trigonal Co3H2 (space group P-31c, No. 163) was studied in r²SCAN, where its shear modulus G equals 126 GPa and its Young's modulus E equals 317 GPa.
cubic Cu7LaO12 (space group Im-3, No. 204) was studied in r²SCAN+U, where its shear modulus G equals 92 GPa and its Young's modulus E equals 238 GPa.
tetragonal Co2Mg3H12 (space group P-4m2, No. 115) was studied in r²SCAN, where its shear modulus G equals 44 GPa and its Young's modulus E equals 107 GPa.
orthorhombic SnY2Se4 (space group Cmc21, No. 36) was studied in r²SCAN+rVV10, where its shear modulus G equals 23 GPa and its Young's modulus E equals 58 GPa.
Within r²SCAN, rhombohedral AlRu7Fe2Ti4 (space group R-3m, No. 166) is found to have a shear modulus G of 114 GPa and a Young's modulus E of 292 GPa.
Within r²SCAN, hexagonal NbTaC2 (space group P63/mmc, No. 194) is found to have a shear modulus G of 221 GPa and a Young's modulus E of 541 GPa.
Within r²SCAN, cubic Zn3Cr3C (space group Fd-3m, No. 227) is found to have a shear modulus G of 97 GPa and a Young's modulus E of 236 GPa.
Within PBEsol, K2Cd2OTe2 (space group I4/mmm) is found to have a shear modulus G of 13 GPa and a Young's modulus E of 35 GPa.
Within PBEsol, LaCr2Th2N6 (space group I4/mmm) is found to have a shear modulus G of 112 GPa and a Young's modulus E of 285 GPa.
Within r²SCAN, monoclinic P3N5 (space group P21/c, No. 14) is found to have a shear modulus G of 86 GPa and a Young's modulus E of 195 GPa.
monoclinic Al5PdCu4O10 (space group C2/m, No. 12) was studied in r²SCAN, where its shear modulus G equals 91 GPa and its Young's modulus E equals 235 GPa.
orthorhombic MgSrH4 (space group Cmc21, No. 36) was studied in r²SCAN, where its shear modulus G equals 29 GPa and its Young's modulus E equals 70 GPa.
orthorhombic PtMnGe (space group Pnma, No. 62) was studied in r²SCAN, where its shear modulus G equals 35 GPa and its Young's modulus E equals 96 GPa.
Within r²SCAN, ScRu2Ge (space group Fm-3m) is found to have a shear modulus G of 82.1 GPa and a Young's modulus E of 217 GPa.
MnBe3AlB (space group R3m) was studied in r²SCAN, where its shear modulus G equals 150 GPa and its Young's modulus E equals 341 GPa.
rhombohedral LiSbF6 (space group R-3, No. 148) was studied in r²SCAN+rVV10, where its shear modulus G equals 24 GPa and its Young's modulus E equals 56 GPa.